Simulation summary

Q: What does SevenNet-l3i5 (machine-learned potential) give for Mg2CdZn2O5 (space group R3m, no. 160) (R3m configuration, 10% heteroatomic pairs)?
A: The total energy with respect to the R3m configuration with 40% unlike-atom pairs is 0.097 meV per atom.

Task: estimate the MACE-MPA-0+D3(BJ) (machine-learned potential) result for WSTe (space group P1).
Answer: total energy with respect to the R3m configuration with 40% unlike-atom pairs 11.40 meV per atom